DFT results

Crystal	Space group	Case	Method	Remark	Result
TiI4/Al3Ti(110) (Al termination, CH3 precoverage 7.1 nm⁻²)	-	1.4 nm² surface supercell	r2SCAN+rVV10//rev-vdW-DF2	the same calculation in rev-vdW-DF2 missed its lab check on clean surfaces; may include the slab's own magnetism; the layer has a lower arrangement that the search missed; the search may have missed a lower arrangement of the layer; the layer is metastable; it binds differently on the clean surface	shift in adsorption energy vs. the clean surface (positive if weaker) 2.20 eV
amorphous multicomponent oxide with In, Ga and Zn cations in a mole ratio of 3:2:1	-	O atom (bonded to 2 In and 1 Ga; 2.93 Å from the defect) at an O vacancy holding one H (charge -1; as H on metal; the missing O was bonded to 4 In; nearest metals In at 1.9 Å, In at 2.1 Å, In at 2.4 Å, In at 2.9 Å and Ga at 3.5 Å)	HSE06 on r2SCAN geometries	such values missed their lab check; a learned potential made the glass; it may ionize in a larger cell; metals trap two of the electrons, and in HSE06 such forms are almost never as stable as charge +1	oxygen-17 quadrupolar coupling C_Q 5.63 MHz
amorphous Sc2O3 with one added Na atom	-	Fermi level at the middle of the band gap	PBEsol on r2SCAN geometries	not checked against measurements; a learned potential made the glass	minimum-energy charge state q 1 e
dissociation of adsorbed HI into adsorbed H and I on Ir(111) with 13.6 preadsorbed F atoms per nm²	-	1.03 nm² surface supercell	harmonic transition-state theory on RPBE//rev-vdW-DF2	any barrier to entering the layer is left out	decadic logarithm of the reactive sticking coefficient at 300 °C in the absence of blocking by the layer -1.0
sinoite (Si2N2O)	-	complex of B substituting for Si and antisite N on the O sublattice, charge 0, spin 1, about C1 symmetry, nucleus: N with 3 Si at 1.71 to 1.73 Å, 2.79 Å from the atom with the most spin	PBEsol on HSE06 geometries	-	¹⁴N isotropic hyperfine coupling constant 2.57 MHz; dipolar hyperfine coupling T of ¹⁴N (A∥ = A_iso + 2T) 1.38 MHz; quadrupolar coupling constant C_Q for nitrogen-14 -1.93 MHz; net spin within the atom's Voronoi cell 0.052 electrons
Ti3SiC2	P63/mmc	interstitial Na	RPBE on r2SCAN geometries	not checked against measurements; it pushes an atom of Si off its site	dissolution energy of Na, referenced to bulk Na 3.76 eV
single tungsten adatom on Al(111) whose surface layer is a quarter Mg	-	-	transition-state theory on PBEsol	not checked against measurements; the adatom is metastable, as it's lower once it enters or rearranges the surface; functionals disagree on its spin; the added element's arrangement is assumed; the prefactor is assumed, and may be tenfold off	adatom hop rate per path along the easy diffusion direction at 25 °C 2600 s⁻¹; adatom hop rate per path along the easy diffusion direction at 100 °C 250000 s⁻¹; adatom hop rate per path along the easy diffusion direction at 250 °C 4.9e+07 s⁻¹; adatom hop rate per path along the easy diffusion direction at 400 °C 9.8e+08 s⁻¹
aqueous HO2⁻ oxidizing the Si-Si bond of the silicon model cluster Si(OH)3-Si(OH)3	-	reactants plus 3 explicit H2O, etchant conc. 1 M, multistep oxidative route	ωB97M-V/SMD//B3LYP-D4	this method missed its lab check	electronic energy of the pre-reaction complex with respect to the separated reactants -97.2 kJ mol⁻¹; ΔE_el(separated reactants → TS1, Si–O formation + H transfer) -75.6 kJ mol⁻¹; ΔE_elec(IM), bond not yet cleaved, referenced to separated reactants -88.9 kJ mol⁻¹; electronic energy of the second transition state relative to the separated reactants (Si-O forms, Si-Si breaks, O-O breaks and 2 H transfers) -62.5 kJ/mol; electronic energy of the product complex relative to the isolated reactants -697.9 kJ mol⁻¹